DFT results

## RbAg₂FeV₂O₈ (P3̄, #147)
r2SCAN+U results
spin-spiral wavelength λ: 8 Å
deviation from collinearity of the nearest mutually rotated spins in the spin spiral: 60 deg
magnitude of the spin-spiral wave vector q: 455 ° per nm